First-principles data

crystal & space group & system & observed & functional & remark & result \\
\hline
bond-breaking step that turns adsorbed CH3CH(CH2)CH3 into adsorbed CH3C(CH2)CH3 plus hydrogen adatom on Al/Ni-terminated NiAl(110) & - & - & - & harmonic transition-state theory on r2SCAN+rVV10//rev-vdW-DF2 & the same calculation in rev-vdW-DF2 missed its lab check on barriers & log10 k_fwd (s⁻¹) at 200 °C 6.5; log10 k_fwd (s⁻¹) at 300 °C 7.6; log10 k_fwd (s⁻¹) at 400 °C 8.5; log10 of the reverse rate constant in s⁻¹ at 300 °C, per site at unit coverages 4.7 \\
amorphous In-Ga-Zn oxide (In:Ga:Zn = 1:3:6) & - & O atom (neighbours Ga at 1.86 Å (which has 4 O), Zn at 1.95 Å (4 O), In at 2.15 Å (5 O)), defect-free, quenched sample 1, 1 eV broadening, energy scale calibrated to ZnO's measured peak & - & r2SCAN with half a core hole & not checked against measurements; a learned potential made the glass & oxygen K-edge photoabsorption cross section at peak 1 of 4 0.81 Mb; absolute height of the 2nd of 4 peaks in the oxygen K-edge absorption spectrum 0.81 Mb; oxygen K-edge X-ray absorption cross section at peak 3 of 4 1.02 Mb; σ_peak (O K-edge, peak 4 of 4) 0.58 Mb \\
amorphous oxide with a metal composition of In:Ga:Zn = 5:1:3 & - & metal with a share of the trapped electrons at interstitial H (charge -1; with two electrons trapped on metals) & - & HSE06 on r2SCAN geometries & such values missed their lab check, which had only other elements; a learned potential made the glass; most sites may ionize in a larger cell; some sites aren't minima in HSE06; most sites include a lasting rearrangement of the glass; most sites are probably less stable than at charge +1 & unsigned ¹¹⁵In QCC (C_Q), avg. of the 5 sites with In–O CN of 5 222 MHz \\
polar orthorhombic HfO2 (space group 29) with cation-site Lu at 6.25% and compensating O vacancies on 1.56% of the O sublattice & - & unstressed, a single quasi-random Hf30Lu2O63 supercell, uniform P reversal in which polar and spacer layers trade places & - & r²SCAN & not checked against measurements; another path to the same state is lower & ΔE_sw (switching barrier) 72.4 meV per formula unit \\
CoSi2 & Fm-3m & (311) surface, outer planes as cut: Si/Si/Co/Si at depths of 0.0/0.8/1.2/1.6 Å & CoSi2 (Fm-3m): work function = 4.4 eV (approximate mid-value of reported values) & RPBE//rev-vdW-DF2 & not checked against measurements & E_vac − E_F 4.63 eV \\
one F atom replacing one O atom in a-InGaZnO4 & - & original O coordination: 1 Ga at 1.85 Å, 1 Zn at 2.05 Å, 2 In at 2.16 and 2.55 Å, electron chemical potential at the CBM, referred to half a molecule each of F2 and O2 & - & HSE06 & a learned potential made the glass; not checked against measurements; one site in one model & E_form, charge state +1 -0.86 eV; E_form, charge state -1 0.53 eV \\
amorphous-phase Si4O5N2 & - & reaction Si-O + NH3 → Si-NH2 + H-O of one molecule with one Si-O bond, one 1.67 Å bond screened for low saddle-point and product energies, nearest neighbours 3 O plus 1 N for the attacked Si and 2 Si for the leaving O, whose bond angle is 91° & - & rev-vdW-DF2 on r2SCAN+rVV10 geometries & not checked against measurements; a learned potential made the glass; other bonds change too; the molecule is no longer intact at the start & reactant complex energy with respect to the isolated molecule and the empty glass -0.41 eV \\
diamond cubic elemental silicon & No. 227 & substitutional vanadium impurity, charge -1, spin 1, about Td symmetry, nucleus: Si with 3 Si at 2.34 Å and 1 V at 2.45 Å, 2.45 Å from the atom with the most spin, mean of 4 alike & - & HSE06 & the isotropic part lacks core polarization & ²⁹Si principal hyperfine coupling constant (smallest in magnitude) 47.8 MHz; intermediate-magnitude principal value of the ²⁹Si hyperfine tensor 47.8 MHz; silicon-29 hyperfine interaction along the principal axis of strongest coupling 55.8 MHz \\
gas-phase ion-pair formation e⁻ + AlMe2(acac) → AlMe2⁺ + acac⁻ + e⁻ & - & acac: acetylacetonato & - & ωB97M-V//ωB97X-D3(BJ) & not checked against measurements & 0 K thermochemical limit for the reaction 9.27 eV \\
pristine Ir(111) & - & surface Ir atom (bonded to 9 Ir, and to O of the adsorbate; 0.1 Å above the adsorbate-free surface's top heavy atom; one of 4 alike) beside reacted H2O2 (split into H2O (on Ir) and O (on Ir)), adsorbed at a surface density of 0.98 × 10¹⁴ per cm² & - & RPBE ΔSCF on r2SCAN+rVV10 geometries & other products may be lower & BE(Ir 4f7/2) relative to the Fermi edge with single-line experimental calibration 60.58 eV; Ir 4f7/2 binding energy shift relative to the substrate peak -0.23 eV \\
carborundum & No. 216 & perfect 0° (screw) dislocation, slip vector 1/2⟨110⟩, dislocation line ∥ ⟨110⟩, minimum-energy core of those found, 15 Å between the two cores of the dipole & - & dielectric-dependent r2SCAN hybrid on r2SCAN geometries & the same calculation in HSE06 missed its lab check & HOMO position above bulk E_v, bulk bandgap 2.6 eV 0.45 eV; energy of the lowest empty state with respect to the top of the bulk valence band, at a bulk energy gap of 2.6 eV 2.69 eV \\
titanium monoaluminide & No. 123 & freestanding [001]-oriented nanowire, 0.63 nm in diameter,, indices of the four-atom cell, 8 atoms per repeat, as Al4Ti4, 300 K, current along the wire & - & RPBE on rescaled r2SCAN geometries & not checked against measurements & conductance in the ballistic limit (Fermi energy shifted by -0.2 eV) 3.17 G₀; conductance in the ballistic limit (Fermi energy shifted by -0.1 eV) 2.14 G₀; conductance in the ballistic limit (Fermi energy shifted by +0.1 eV) 3.38 G₀; conductance in the ballistic limit (Fermi energy shifted by +0.2 eV) 4.31 G₀ \\